Formula & Theory & Result \\
\hline
OV⁰ in 3C-SiC with side C+C+C at (−0.5, −0.5, +0.5)% strain & ΔSCF r²SCAN & zero-phonon line 1.057 eV \\
charge-neutral OV centre in cubic (3C) SiC subjected to (+2, +2, −1)% strain & VASP (PBE, k-mesh) & zero-phonon line 0.8962 eV; Huang-Rhys factor S 0.915 \\
hBN containing C_B defects at (-1,-2) and (0,0) and C_N defects at (-1,-2) and (0,-1) & our DFT code (HSE06) & zero-phonon line 3.435 eV; Huang-Rhys factor S 1.70; Stark dipole 8.83 D; triplet above the ground state 2.80 eV \\